According to r²SCAN, Cu8AlSi2 (Immm) has an enthalpy of formation of -0.08 eV/atom. At the r²SCAN level, ErSnGe (Cmcm) shows a color coordinate L* of 77, a CIELAB red-green coordinate a* of 4, a b* of 2 and a C* value in CIELAB color space of 4.